First-principles data

[DD-PBE0 on HSE06 geometries] alpha-Al2O3 (R-3c), Zn on Al's site next to Zn on Al's site, charge 0, spin 1, about Ci symmetry, nucleus: O with 3 Al at 1.83 to 1.94 Å and 1 Zn at 1.93 Å, 2.82 Å from the atom with the most spin, mean of 2 alike (remark: HSE06, which gave the structure, may spread the hole too far): isotropic part of the ¹⁷O hyperfine tensor = -4.94 MHz, ¹⁷O dipolar hyperfine coupling T (A∥ = a_iso + 2T) = -5.28 MHz, ¹⁷O CQ = 2.93 MHz, spin density integrated over the atom's Voronoi cell = 0.058 electrons
[r2SCAN] Pca2₁ ZrO2 with an uncompensated oxygen-vacancy concentration of 3.12% of the O sublattice, film normal (001), -2% biaxial strain, Zr32O62 supercell, collective polarization reversal through the tetragonal phase (remark: not checked against measurements): ΔEsw (switching barrier) = 42.6 meV per formula unit, energy of the switched state relative to the initial state, with the dopant sites unchanged = 0.1 meV per formula unit, ferroelectric polarization Ps along c, half of the total reversal 2P_s = 60.1 μC/cm2
[LAK on r2SCAN geometries] amorphous Ga-Zn-O with Ga:Zn = 1:2, O atom (bonded to 1 Ga and 3 Zn; 3.26 Å from the defect) at an O vacancy (charge 0; the missing O was bonded to 4 Zn; nearest metals Zn at 1.5 Å, Zn at 1.6 Å, Zn at 1.9 Å, Zn at 2.2 Å and Zn at 3.1 Å) (remark: such values missed their lab check; a learned potential made the glass): C_Q(¹⁷O) = 3.12 MHz
[r2SCAN+rVV10] clean Si(100) p(2×2) with buckled dimers, reaction Si(OEt)4 → Si(OEt)3* + OEt* (dissociative adsorption), simulation cell of area 1.18 nm²: length of the new Si-Si bond in the product = 2.35 Å, post-reaction bond distance R(O-Si) of the newly formed bond = 1.66 Å
[PBEsol ΔSCF on r2SCAN+rVV10 geometries] dried a-SiO2 slab with a free OH coverage of 1.4 nm⁻² and strained Si exposed at the surface, Si atom (in C2H8NSi; bonded to 2 H and N, and to O of the surface) of reacted SiH3(NMe2) (split into C2H8NSi (on O) and H (on Si)), 0.69 nm⁻² coverage (remark: not checked against measurements; one small patch, and a learned potential made the glass; the surface is metastable, as it has a lower form; other products may be lower): core-level Si 2p3/2 binding-energy shift (relative to Si bonded to 3 H and N in gaseous SiH3(NMe2)) = 0.50 eV
[HSE06] cubic diamond (C), oxygen–vacancy complex (OC–VC), total magnetic moment 1 μB for q = +1 and 2 μB for q = 0 (remark: may be a broken-symmetry spin state): (+1/0) donor level above the valence band = 1.75 eV, (+1/0) donor level below the conduction band = 3.55 eV
[transition-state theory on r2SCAN+rVV10] Si28B6P4O75 glass (a borophosphosilicate with Si, B and P in the atomic proportions 14:3:2), reaction Si-O + HBr → Si-Br + H-O of one molecule with one Si-O bond, one typical bond, r = 1.62 Å, θ(Si–O–Si) = 142°, nearest neighbors of attacked Si: 4 O, of leaving O: 2 Si (remark: not checked against measurements; the glass is a bond-switching model; rough, as the saddle's unstable mode wasn't resolved; the attacked bond doesn't fully break; no tunnelling or back reaction): log10 of the frequency factor in s⁻¹ at 900 °C, zero-point term included = 11.9
[r2SCAN on r2SCAN+rVV10 geometries] OH/H2O-terminated AlN(0001) (3:1, one adsorbate on each top Al atom), reacted Hf(NMe2)4 (turned into C8H26HfN4 (with H2 from the slab, on O)), 1.00 nm⁻² coverage (remark: the slab has an unscreened polarization field; the surface is metastable, as it has a lower form; other products may be lower): change in the vacuum energy level from the adsorbate-free to the adsorbate-covered surface = -1.57 eV
[r2SCAN+rVV10] β-Si3N4(0001) with 6.0 NH2 and 6.0 NH per nm², band of the bend of NH bonded to two Si (the higher in wavenumber of 2 such; 3 modes per cell) at the reacting site before the step N-H* + HfI4 → N-HfI3* + HI, 1.5 nm² cell (remark: not checked against measurements): absolute IR intensity A per cell (E-field perpendicular to the surface) = 43 km/mol
[HSE06 on r2SCAN geometries] amorphous In-Ga-Zn oxide (In:Ga:Zn = 2:1:1), O atom (bonded to 2 In and 2 Zn; 2.89 Å from the defect) at an O vacancy holding one H (charge -1; as H on metal; the missing O was bonded to 2 In and 1 Ga; nearest metals In at 2.0 Å, In at 2.1 Å, Ga at 2.1 Å, Zn at 2.7 Å and Zn at 3.2 Å) (remark: such values missed their lab check; a learned potential made the glass; it may ionize in a larger cell; metals trap two of the electrons, and in HSE06 such forms are almost never as stable as charge +1): C_Q(¹⁷O) = 1.44 MHz
[r2SCAN] TiTaN2 (I41/amd), F trapped at a vacancy of N, F next to 3 Ta and 3 Ti and 12 N (remark: the real crystal is probably full of vacancies, unlike this ideal one): smallest ħω of the three localized F modes in a rigid host lattice = 25 meV, F vibrational energy ħω (middle of three modes, frozen host lattice) = 26 meV, highest of the three localised-mode energies of fluorine (frozen host) = 27 meV
[LDA] antiparallel vdW heterojunction of 1L MgCl2 on 1L ZrS2 during interlayer slip from AbC-AcB to AbC-BaC, sites labeled bottom to top, uppercase for anions and lowercase for cations, strained to the same lattice parameter (remark: not checked against measurements): unit-cell parameter = 3.590 Å, change in the vacuum-to-vacuum electric potential difference, top minus bottom = -34.1 mV, magnitude of ΔP_2D/2 on switching (out-of-plane dipole per unit area) = 0.151 pC/m, sliding barrier out of AbC AcB stacking = 16.90 meV per unit cell, area-normalised sliding barrier from the AbC AcB stacking = 1.514 meV Å⁻², sliding barrier out of AbC BaC stacking = 4.67 meV per unit cell
[binary-encounter-Bethe (BEB) theory on Hartree-Fock orbitals with an ωB97M-V threshold] gaseous InH(OtBu), name: (tert-butoxo)hydridoindium (remark: this method missed its lab check): peak value of the total electron ionisation cross-section Q_ion = 16.4 Å²
[PBEsol] cubic AlCo (Pm-3m), aluminum atoms randomly occupying cobalt lattice sites, starting from ferromagnetic order, with defects on 12% of cobalt positions, or 6.1 out of 100 sites in the crystal: root mean square deviation (RMSD) of atomic positions from the lattice sites = 0.09 Å, maximum principal strain across cells, referenced to the volume-matched perfect crystal, with an uncertainty of up to 2 percentage points = 0.4 %
[HSE06] Ge, gallium–nitrogen complex (GaGe–NGe), at the measured lattice, charge -1, spin 1/2, about C3v symmetry, nucleus: Ge with 4 Ge at 2.45 to 2.47 Å, 6.36 Å from the atom with the most spin, mean of 6 alike (remark: the cell is far too small for this state; sensitive to the k-mesh; the isotropic part lacks core polarization): isotropic hyperfine coupling A_iso of the ⁷³Ge nucleus = -16.7 MHz, b(⁷³Ge) (hyperfine tensor with A∥ = a + 2b) = -0.41 MHz
[r2SCAN] amorphous In-Zn oxide (In:Zn = 1:5), O atom (bonded to 4 Zn at 1.93 to 2.07 Å), defect-free, quenched sample 5 (remark: such values missed their lab check; a learned potential made the glass): C_Q(¹⁷O) = 2.61 MHz, EFG asymmetry parameter η = 0.48
[r2SCAN molecular dynamics] hydroxylated monoclinic HfO2(-111), with 2.3 terminal OH, 2.3 bridging OH and 2.3 H2O per nm², one impact of a neutral 50 eV Ar atom, incident along the normal, on a line that passes 1.16 Å from H 0.2 Å above the top and 1.18 Å from O 0.3 Å below the top, slab at 0 K, depths below the host's highest atom, negative above it (remark: one trajectory, not a mean): instantaneous penetration depth of the projectile at 28 fs = 0.83 Å, instantaneous penetration depth of the projectile at 34.3 fs = 1.45 Å, instantaneous penetration depth of the projectile at 43.5 fs = 1.94 Å, instantaneous penetration depth of the projectile at 68.4 fs = 1.41 Å, instantaneous penetration depth of the projectile at 108.6 fs = -0.61 Å, instantaneous penetration depth of the projectile at 137.6 fs = -2.15 Å
[r2SCAN] InGaZnO4:Ce (R3m, 11.1% substitution on the In site, [Ce] = 1.4×10²¹ cm⁻³), Ga and Zn on separate crystal planes, periodically arranged neutral dopants, cell fixed to the undoped r2SCAN one, spin-orbit interaction omitted (remark: not checked against measurements; dopant states pin the Fermi level, so the carrier count is an estimate): mean energy of the minority-spin Ce f level in the conduction band (above the valence band edge) = 4.48 eV, bottom of the minority-spin Ce f level in the conduction band (above the valence band edge) = 4.23 eV, top of the minority-spin Ce f level in the conduction band (above the valence band edge) = 4.93 eV, filling of the minority-spin Ce f level in the conduction band = 0.0 %, share on Ce of the minority-spin Ce f level in the conduction band = 91 %
[r2SCAN+rVV10] α-PdCl2(110), top Pd atom (originally bonded to 4 Cl) carrying 2 OH (the surface has 2 Cl fewer), cell area 1.55 nm²: Pd Bader charge = 0.82 e, summed ligand Bader charge = -0.83 e, distance the Pd atom is displaced outwards = -0.12 Å, shortest Pd–surface bond length = 2.33 Å, number of surface atoms still bonded to the Pd atom = 2
[RPBE ΔSCF on r2SCAN+rVV10 geometries] Ru(0001)-(2×2) with 0.25 ML of O in hcp sites, Si atom (in C8H20N2Si; bonded to 2 N, and to O and 2 Ru of the surface) of reacted SiH2(NEt2)2 (split into C8H20N2Si (on O and Ru) and 2 × H (on Ru)), 0.57 nm⁻² coverage (remark: not checked against measurements; other products may be lower): core-level Si 2p3/2 binding-energy shift (relative to Si bonded to 2 H and 2 N in gaseous SiH2(NEt2)2, after adding the adsorbate-free surface's work function) = -0.25 eV
[r2SCAN] interstitial H near the interface of SiO2 on Si(111), 5.2 Å into the amorphous SiO2 from interface 1, bonded to 1 H at charge +1, bonded to 1 H at charge -1, Fermi level at the VBM of Si, against H2 molecules (remark: one site in one model; its rebonding leaves an atom further out short of a bond; the defect moves or rebonds away from this site; not checked against measurements): defect formation energy in charge state +1 = 0.30 eV, defect formation energy in charge state 0 = 0.28 eV, defect formation energy in charge state -1 = 1.01 eV
[PW6B95-D3(BJ)//ωB97X-D3(BJ) (ωB97X-V for some structures)] gas-phase ligand-exchange reaction W(CH3)6 + AlH3 → WH(CH3)5 + AlH2(CH3) (remark: not checked against measurements): TS enthalpy at 298 K relative to separated reactants (singlet pathway, step 1 of 2) = -25.2 kJ mol⁻¹
[RPBE on r2SCAN geometries] cubic Al2Pt (Fm-3m), tungsten at the aluminum position (WAl), chemical potentials bounded by the elemental phases or spontaneous vacancy formation, competing compounds not considered (remark: not checked against measurements): defect formation energy of dissolved W, Pt-rich chemical potentials, bulk W reference = 1.26 eV, defect formation energy of dissolved W, Al-rich chemical potentials, bulk W reference = 2.58 eV
[r2SCAN+rVV10] layered hexagonal GaN co-doped with 8.33 cat% Li and 16.7 cat% Ti, held flat, fully relaxed, single Ga36Ti8Li4N48 SQS: ECN of N = 4.0, mean bond length around N = 1.974 Å
[ωB97X-D3(BJ)] transition state of the gas-phase ligand metathesis of SnH2(CH3)2 with AlH3 yielding SnH3(CH3) and AlH2(CH3), singlet-state reaction: Al···C separation in the nascent bond = 2.09 Å, Mayer bond order of the forming Al-C bond = 0.67
[r2SCAN+rVV10] glassy In2O3, reaction In-O + NH3 → In-NH2 + H-O of one molecule with one In-O bond, at one representative 2.24 Å In–O bond, attacked In coordinated by 6 O, leaving O by 4 In at 99°, 100° and 103° to that bond (remark: a learned potential made the glass; other bonds change too; rough, as the saddle's unstable mode wasn't resolved; the attacked bond doesn't fully break; includes a lasting rearrangement of the glass): change in zero-point energy from the isolated gas molecule and empty glass to the transition state = 0.06 eV
[r2SCAN] interstitial Y atom in Si-rich hydrogenated amorphous silicon nitride (a-SiN:H) containing 13 at.% H, total charge +1, EF halfway between the band edges, sample mean over cells with the metal at each cell's lowest-energy site (remark: not checked against measurements; the glass is a bond-switching model): E_sol vs. bulk Y = -1.31 eV, insertion energy relative to an isolated Y atom = -5.42 eV
[RPBE on r2SCAN geometries] IrO2 (P42/mnm), Ge migration by the vacancy mechanism, on Ir's site, paired with a vacancy of Ir (remark: the same calculation in r2SCAN missed its lab check): activation energy of diffusion at a fixed vacancy concentration = 4.09 eV
[HSE06] W on Hf's site near the interface of monoclinic HfO2(001) on amorphous SiO2, 1.1 Å into the monoclinic HfO2 from interface 2, at a site bonded to 7 O (remark: one site in one model; this method missed its lab check): U_eff (q = +1) = 0.65 eV, U_eff (q = 0) = 1.37 eV
[HSE06] a Ga dangling bond (backed by three N) with added SH near the interface of Si3N4 on the polar faces of GaN, 0.6 Å into the GaN from interface 1, the Ga face, (0001), of GaN against Si3N4 (remark: one site in one model; the site was built around H, so may be tight; a lower structure may be missing; the passivant also bonds to other atoms; a nearby site is lower; a lower state of another sort isn't counted; the defect moves or rebonds away from this site; its depth differs with its charge; not checked against measurements): passivation reaction energy (negative if exothermic) exchanging atoms with orthorhombic S8 and H2 molecules (Fermi level at mid-gap of GaN) = -0.06 eV, passivation ΔE (exothermic negative) for reaction with H2S giving off 1/2 H2, Fermi level at gap center of GaN = 0.37 eV
[r2SCAN] substitutional titanium on an ruthenium site in a-Ru72B28, averaged over sites (remark: not checked against measurements; a learned potential made the glass): E_sub with μ_Ti and μ_Ru set to the bulk elements = -1.81 eV
[LAK on r2SCAN geometries] low-density non-crystalline InGaZnO4 (mass density 5.24 g/cm³), Ga atom (bonded to 4 O; 3.46 Å from the defect) at an O vacancy (charge +2; the missing O was bonded to 1 In, 1 Ga and 1 Zn; nearest metals Zn at 1.8 Å, In at 2.3 Å, Ga at 2.5 Å, Ga at 3.5 Å and In at 4.0 Å) (remark: such values missed their lab check; a learned potential made the glass; includes a lasting rearrangement of the glass): C_Q(⁷¹Ga) = -17.1 MHz